{"formula": "tetragonal SrZn₂AlSn", "sg": "I4mm", "xc": "r2SCAN", "DOS(EF) [per eV per atom]": 0.24}
{"formula": "NiPdP", "sg": "P-62m", "xc": "r2SCAN", "DOS(EF) [per eV per atom]": 0.62}
{"formula": "Ta2NiP", "sg": "P21/m", "xc": "r2SCAN", "DOS(EF) [per eV per atom]": 0.43}
{"formula": "monoclinic ordered Ba₀.₅Ca₁.₅Ni", "sg": "C2/m", "xc": "r²SCAN+rVV10", "DOS(EF) [per eV per atom]": 0.68}